{"formula": "vacant O site in amorphous In–Zn oxide (In:Zn = 5:1)", "case": "sample mean", "xc": "HISS", "remark": "a learned potential made the glass; not checked against measurements", "long-range migration barrier from the deepest site (charge +2) [eV]": 1.35}
{"formula": "cubic copper", "sg": "Fm-3m", "case": "cleavage along the (210) plane, bulk interplanar distance at the cut d = 0.80 Å", "xc": "DFT (r2SCAN)", "rigid separation energy (at a rigid opening of 0.15 Å) [J/m²]": 0.099, "rigid separation energy (at a rigid opening of 0.3 Å) [J/m²]": 0.337, "rigid separation energy (at a rigid opening of 0.45 Å) [J/m²]": 0.646, "rigid separation energy (at a rigid opening of 0.6 Å) [J/m²]": 0.983, "rigid separation energy (at a rigid opening of 0.8 Å) [J/m²]": 1.432, "rigid separation energy (at a rigid opening of 1.05 Å) [J/m²]": 1.952}
{"formula": "gas-phase ligand-exchange reaction AlCl3 + Si2H6 → AlHCl2 + SiH3SiH2Cl", "xc": "transition-state theory with Eckart tunneling on ωB97M-V//ωB97X-D3(BJ)", "remark": "not checked against measurements", "log10 of the rate constant in cm³ molecule⁻¹ s⁻¹ (100 °C, high-pressure limit)": -23.3, "log10 of the rate constant in cm³ molecule⁻¹ s⁻¹ (200 °C, high-pressure limit)": -21.3, "log10 of the rate constant in cm³ molecule⁻¹ s⁻¹ (300 °C, high-pressure limit)": -20.1, "log10 of the rate constant in cm³ molecule⁻¹ s⁻¹ (400 °C, high-pressure limit)": -19.1}
{"formula": "a polycrystalline CsCl-type RhAl interconnect line with a 1 nm nonconducting liner", "case": "trench twice as deep as wide, 295 K, diffuse walls, grains as long as the conductor is wide", "xc": "r2SCAN + a Boltzmann-Landauer line model", "remark": "not checked against measurements; some of the line model's inputs missed their lab checks; the comparison may favor copper; the grain boundaries' resistance may not be converged", "ratio of its resistance to that of a Cu line with a 1 nm liner (10 nm wide trench)": 7.53, "ratio of its resistance to that of a Cu line with a 1 nm liner (20 nm wide trench)": 6.66, "ratio of its resistance to that of a Cu line with a 1 nm liner (50 nm wide trench)": 5.33}
{"formula": "α-SiO2(0001) (quartz) bearing 9.7 geminal Si-OH groups per nm²", "case": "ordered monolayer of the aminosilane C10H17NSi (O-H* + R-SiMe2(NMe2) → O-SiMe2R* + HNMe2, R = phenyl)", "xc": "r2SCAN+rVV10 on rev-vdW-DF2 geometries", "remark": "not checked against measurements; a small difference, which magnifies errors; at one density or more, includes a rearrangement of the surface", "reaction energy per added molecule (on going from 2.44 to 3.25 per nm², negative if favourable) [eV]": 1.3}
{"formula": "gaseous MoCl(CO)4", "case": "name: tetracarbonylchloromolybdenum", "xc": "PBE0-D3(BJ)//ωB97X-D3(BJ)", "remark": "not checked against measurements", "vertical ionization energy [eV]": 8.49, "vertical electron affinity [eV]": 3.12, "adiabatic electron affinity [eV]": 3.50, "anion vertical detachment energy [eV]": 3.83}
{"formula": "polar orthorhombic (Pca21) HfO2 with Bi on 12.5% of the cation sites and compensating vacancies on 3.12% of the O sites", "case": "fully relaxed Hf28Bi4O62 supercell, one special quasi-random structure", "xc": "DFT (r2SCAN)", "remark": "not checked against measurements", "Hill bulk modulus [GPa]": 174, "Hill shear modulus [GPa]": 87}
{"formula": "hydrogenated amorphous silicon nitride (a-SiN:H, 20 at.% H, Si44N62H26 supercell)", "case": "reaction Si-H + HF → Si-F + H2 of one molecule with one Si-H bond, at one 1.49 Å bond picked for a low product, with the attacked Si bonded to 1 H and 3 N, and the leaving H to 1 Si, at the transition state", "xc": "r2SCAN+rVV10", "remark": "the glass is a bond-switching model", "Bader charge of the attacked Si [e]": 3.03, "Bader charge of the leaving H [e]": -0.55, "Bader charge of the molecule's F [e]": -0.76, "Bader charge of the transferred H [e]": 0.51}
{"formula": "zinc monoxide", "case": "O-site Te, charge 0, atom: Zn with 3 O at 1.96 Å and 1 Te at 2.47 Å, 2.5 Å from the defect", "xc": "DFT (r2SCAN)", "Bader charge of Zn (ground state) [e]": 1.10, "change in the Bader charge of Zn (from the perfect crystal) [e]": -0.17}
{"formula": "an adlayer of CH on Ir(211)", "case": "1.09 nm² cell", "xc": "rev-vdW-DF2", "work function (12.8 per nm²) [eV]": 3.68, "mean Bader charge per adsorbate (12.8 per nm²) [e]": -0.31, "work function (14.6 per nm²) [eV]": 3.63, "mean Bader charge per adsorbate (14.6 per nm²) [e]": -0.31, "work function (16.4 per nm²) [eV]": 3.18, "mean Bader charge per adsorbate (16.4 per nm²) [e]": -0.29}
{"formula": "gaseous WCl5(SH)", "xc": "PBE0-D3(BJ)", "dipole moment [D]": 1.48, "HOMO energy [eV]": -8.22, "calculated HOMO-LUMO gap [eV]": 3.28, "zero-point energy [kJ/mol]": 44.1, "standard entropy at 298 K [J/(mol K)]": 447, "harmonic wavenumber of the strongest infrared band [cm-1]": 369}
{"formula": "SiBr4 adsorbed on Si(100)-(2×1), with one Cl on each dimer atom", "case": "coverage 0.85 per nm², intact", "xc": "r2SCAN+rVV10", "net Bader charge on the adsorbate [e]": 0.01, "vacuum level shift on adsorption [eV]": 0.03}